Calculated properties

HISS run on diamond cubic Si in Fd-3m, Sn on Si's site next to Te on Si's site, net spin 1 μB at charge +1 and 0 μB at charge 0 (remark: depends on the cell's size; such values missed their lab check) finished: vertical emission energy if radiative (electron capture at charge +1) = 0.09 eV, vertical photoionization energy (electron release from charge 0) = 0.12 eV, vertical emission energy if radiative (hole capture at charge 0) = 1.30 eV, vertical photoionization energy (hole release from charge +1) = 1.33 eV
DFT-HSE06 run on monoclinic HfO2 in P21/c, #14, nearest-neighbor V_O–La_Hf pair, lowest-energy structure taken separately for each charge (remark: the supercell may bias an open shell's anisotropy; not checked against measurements) finished: lowest principal value of the elastic dipole (positive if it expands the crystal) (charge 0) = 4.6 eV, middle principal value of the elastic dipole (positive if it expands the crystal) (charge 0) = 12.6 eV, highest principal value of the elastic dipole (positive if it expands the crystal) (charge 0) = 17.4 eV
G0W0@ωB97X-D3(BJ)//ωB97X-D3(BJ) run on gaseous Ge(dmae)2, name: bis(2-dimethylaminoethoxo)germanium finished: binding energy of occupied level 13 (counted from the highest, with levels of like energy grouped) = 14.3 eV, binding energy of occupied level 14 (counted from the highest, with levels of like energy grouped) = 14.7 eV, binding energy of occupied level 15 (counted from the highest, with levels of like energy grouped) = 15.2 eV, binding energy of occupied level 16 (counted from the highest, with levels of like energy grouped) = 15.9 eV, binding energy of occupied level 17 (counted from the highest, with levels of like energy grouped) = 16.5 eV, binding energy of occupied level 18 (counted from the highest, with levels of like energy grouped) = 16.8 eV
LAK with a full core hole on r²SCAN geometries run on amorphous indium-zinc oxide (1:2 In:Zn), O atom (neighbours Zn at 2.02 Å (which has 4 O), Zn at 2.06 Å (4 O), Zn at 2.09 Å (4 O), In at 2.12 Å (5 O); 2.34 Å from the defect) at an O vacancy (charge +2; the missing O was bonded to 3 In and 2 Zn; nearest metals Zn at 2.2 Å, In at 2.4 Å, In at 2.4 Å, Zn at 2.4 Å and In at 2.6 Å), broadening width 1 eV, energies corrected to reproduce the experimental peak in ZnO (remark: such values missed their lab check; a learned potential made the glass) finished: onset of the O K-edge absorption (where the cross-section reaches 0.25 Mb) = 531.63 eV, centroid of the O K-edge absorption (over 528 to 548 eV) = 538.48 eV, peak energy of the O K-edge absorption (1st of 2 peaks) = 533.7 eV, peak energy of the O K-edge absorption (2nd of 2 peaks) = 544.7 eV
DFT-r2SCAN run on amorphous In-Ga-Zn oxide (In:Ga:Zn = 1:1:2), Zn atom (bonded to 4 O; 3.90 Å from the defect) at an O vacancy with one H 3.1 Å away (charge -1; as H on metal; the missing O was bonded to 1 In, 1 Ga and 2 Zn; the metals nearest to the vacant site are In at 1.7 Å, In at 2.1 Å, Zn at 2.2 Å, Ga at 2.7 Å and Zn at 3.2 Å) (remark: not checked against measurements; a learned potential made the glass; metals trap two of the electrons, and in HSE06 such forms are almost never as stable as charge +1; includes a lasting rearrangement of the glass; without the cell's charged background, about 0.2 eV higher per unit of positive charge; with the core hole its sign may differ) finished: initial-state Zn 1s binding-energy shift (relative to its element's mean in the defect-free film) = 0.09 eV, initial-state Zn 1s binding-energy shift (relative to the same atom without the defect) = -0.01 eV
harmonic transition-state theory on r²SCAN+rVV10//rev-vdW-DF2 run on the reaction HCOOH* → CHOH* + O* on Ir(111) precovered with 1.9 hfac per nm², 1.61 nm² cell, hfac: hexafluoroacetylacetonate (remark: the same calculation in rev-vdW-DF2 missed its lab check on clean surfaces' barriers; any barrier to entering the layer is left out) finished: log10 of the reaction probability per collision from the gas (300 °C, if the layer doesn't block it) = -4.1
DFT-r2SCAN run on GaN(0001) partially Cl-terminated, 3 Cl to every 4 top-layer Ga, one impact of a neutral 35 eV Ar atom, normal-incidence trajectory, lateral offset 1.42 Å from Cl (1.8 Å above top) and 0.16 Å from Ga (0.1 Å below top), T = 0 K, evaluated when the force on the projectile is greatest (remark: not checked against measurements; one trajectory, not a mean) finished: potential energy (relative to the slab at rest and the projectile far away) = 14.53 eV
DFT-r2SCAN run on amorphous InGaZnO4 (cooled at 3 K/ps), O atom (bonded to 1 In, 1 Ga and 2 Zn; 3.72 Å from the defect) at interstitial H (charge -1; as H on metal; nearest metals Ga at 1.8 Å, In at 1.9 Å, Ga at 2.6 Å, In at 2.8 Å and Zn at 3.5 Å) (remark: not checked against measurements; a learned potential made the glass; usually not the lowest form at this charge; includes a lasting rearrangement of the glass; without the cell's charged background, about 0.2 eV higher per unit of positive charge; with the core hole its sign may differ) finished: initial-state O 1s binding-energy shift (relative to its element's mean in the defect-free film) = -0.20 eV, initial-state O 1s binding-energy shift (relative to the same atom without the defect) = -0.08 eV
HISS run on ordered Hf0.5Zr0.5O2 in Pc, #7, point defect Al_Hf, spin magnetic moments of 1 and 0 μB in charge states 0 and -1, respectively (remark: the same atoms are lower as another defect; the host also self-traps holes; such values missed their lab check) finished: vertical emission energy if radiative (hole capture at charge -1) = 0.05 eV, vertical photoionization energy (hole release from charge 0) = 3.25 eV
G0W0@r²SCAN + r²SCAN relaxation energies run on wurtzite BeO, point defect Se_O (remark: the host's gap may be too narrow; not converged with the cell's size; not checked against measurements) finished: transition level above valence band (+2/+1) = 2.55 eV, transition level above valence band (+1/0) = 2.98 eV
ωB97M-V//ωB97X-D3(BJ) run on gaseous MoO(SiClF2)Cl2 finished: ground-state spin multiplicity = 2
DD-PBE0 on r²SCAN+rVV10 geometries run on Sr4Sn3O10 in P21/c, #14 (remark: the Ruddlesden-Popper cell can't hold tilts that may lower it) finished: calculated band gap = 4.6 eV
LAK on r²SCAN geometries run on a-InGaZnO (In:Ga:Zn = 10:1:1), O atom (bonded to 3 In and 1 Ga at 1.94 to 2.29 Å), pristine structure from quench run 5 (remark: such values missed their lab check; a learned potential made the glass) finished: quadrupole coupling C_Q of ¹⁷O = 4.49 MHz
DD-PBE0 on HSE06 geometries run on monoclinic ZrO2 in P21/c, Cl on O's site next to interstitial F, charge -1, spin 1/2, on the O site with 3 Zr at a mean 2.09 Å, about C1 symmetry, nucleus: Zr with 7 O at 2.04 to 2.35 Å and 1 Cl at 3.26 Å, 4.01 Å from the atom with the most spin finished: net spin on the atom (in its Voronoi cell) = 0.027 electrons
r²SCAN ΔSCF on r²SCAN+rVV10 geometries run on Al2O3(0001) (α phase, clean surface), surface Al atom (bonded to 3 O, and to F of the adsorbate; 0.5 Å above the adsorbate-free surface's top heavy atom) beside the adsorbed product of the step WF5* → WF4* + F* (earlier: WF6 dissociates at its bond to F), coverage 0.73 × 10¹⁴ cm⁻² (remark: its lab check passed, but had no case like this; the product may have lower forms) finished: core-level Al 2p3/2 binding-energy shift (relative to the substrate's own line) = -1.06 eV, initial-state part of the Al 2p3/2 shift (relative to the substrate's own line) = -1.72 eV, final-state (screening) part of the Al 2p3/2 shift (relative to the substrate's own line) = 0.66 eV
PBE0-D3(BJ)//ωB97X-D3(BJ) run on gas-phase abstraction Ru(C6H6)(chd) + O → Ru(cyclo[CH2CHCHCHCHCH])(C6H6) + OH, chd: 1,3-cyclohexadiene (remark: the same calculation in ωB97M-V missed its lab check on transition metals' reaction enthalpies) finished: reaction enthalpy at 298 K = -75.2 kJ/mol
DFT-HSE06 run on zircon (ZrSiO4), point defect V_O, charge +1, spin 1/2, about Cs symmetry, nucleus: Zr with 8 O at 2.11 to 2.29 Å, 3.66 Å from the atom with the most spin (remark: this charge is never the stable one; the isotropic part lacks core polarization) finished: axial ⁹¹Zr hyperfine coupling b (A∥ = a + 2b) = -2.19 MHz
HSE06 on r²SCAN geometries run on a-InGaZnO (In:Ga:Zn = 2:1:1), O atom (bonded to 2 In and 2 Zn; 3.97 Å from the defect) at an O vacancy holding one H (charge -1; as H on metal; the missing O was bonded to 2 In and 1 Ga; nearest metals In at 2.0 Å, In at 2.1 Å, Ga at 2.1 Å, Zn at 2.7 Å and Zn at 3.2 Å) (remark: such values missed their lab check; a learned potential made the glass; it may ionize in a larger cell; metals trap two of the electrons, and in HSE06 such forms are almost never as stable as charge +1) finished: quadrupole coupling C_Q of ¹⁷O = -4.21 MHz
r²SCAN+rVV10 run on Hf0.5Zr0.5O2 (Pca2₁) doped with Sn at 6.25% of the cation sublattice, Hf15Zr15Sn2O64 SQS (one configuration), (111) film strained biaxially by 0%, collective polarization reversal, o-t-o path finished: volume per cation site (at the transition state) = 33.58 Å³, calculated band gap (at the transition state) = 4.6 eV
r²SCAN on HSE06 geometries run on 4H-SiC, nearest-neighbor Sc_Si–Sc_Si pair, 4H polytype, charge -1, spin 1/2, on the quasi-cubic site of Si and the quasi-cubic site of Si, about C1 symmetry, nucleus: Sc with 4 C at 2.09 to 2.13 Å, part of the defect, 2.12 Å from the atom with the most spin (remark: not checked against measurements; the sign means little, as η is near 1) finished: quadrupole coupling eQVzz/h of ⁴⁵Sc = -11.8 MHz
r²SCAN ΔSCF run on amorphous In-Ga-Zn oxide (In:Ga:Zn = 2:3:1), O atom (neighbours Ga at 1.83 Å (which has 4 O), Ga at 1.91 Å (5 O), Zn at 1.91 Å (4 O); 1.79 Å from the defect) at an O vacancy (charge +2; the missing O was bonded to 1 In, 1 Ga and 1 Zn; nearest metals Zn at 1.7 Å, Ga at 1.9 Å, In at 2.3 Å, Ga at 3.5 Å and Ga at 3.8 Å) (remark: not checked against measurements; a learned potential made the glass; without the cell's charged background, about 0.2 eV higher per unit of positive charge) finished: core-level O 1s binding-energy shift (relative to its element's mean in the defect-free film) = 0.53 eV
DFT-HSE06 run on HfSiO4 in I41/amd, N on O's site, net spin 1 μB at charge +2 and 0 μB at charge +1, in a metastable form at charge +1 (remark: one charge is never the lowest (negative U); the same atoms are lower as another defect) finished: mass-weighted displacement ΔQ between the charge states (+2/+1) = 2.26 amu^½ Å, largest displacement of an atom between the charge states (+2/+1) = 0.12 Å
DD-PBE0 on HSE06 geometries run on bixbyite Y2O3, nearest-neighbor Ge_Y–Ca_Y pair, charge +2, spin 1, on the Y site with 6 O at a mean 2.28 Å and the Y site with 6 O at a mean 2.28 Å, about C1 symmetry, nucleus: Ca with 6 O at 2.30 to 2.68 Å, part of the defect, 2.38 Å from the atom with the most spin (remark: the isotropic part lacks core polarization) finished: isotropic ⁴³Ca hyperfine coupling a = 1.35 MHz, axial ⁴³Ca hyperfine coupling b (A∥ = a + 2b) = -0.04 MHz
HSE06 ΔSCF on r²SCAN+rVV10 geometries run on bare (110) face of GaAs, O atom (bonded to H and O, and to Ga of the surface) of intact adsorbed H2O2, coverage 0.74 × 10¹⁴ cm⁻² (remark: its lab check passed, but had no case like this; at best metastable, as a reacted form is lower; less sure, as electrons probably drifted into a level that the hole pulls down) finished: core-level O 1s binding energy (from the vacuum level of the adsorbate-free surface, calibrated to one measured line) = 539.06 eV